Simulation summary

Formula; Case; Method; Kinetic energy of S along the surface normal at t = 127.1 fs [eV]
initially bare Cu(111), then modified (added S: 13.7 per nm²); recoil ejection of S from the surface, kick along the outward normal to the S atom, which has 4 S-Cu bonds to the surface and is outermost, 0.66 nm² cell at 0 K, one trajectory after a recoil of 7.492 eV; r²SCAN molecular dynamics; 0.24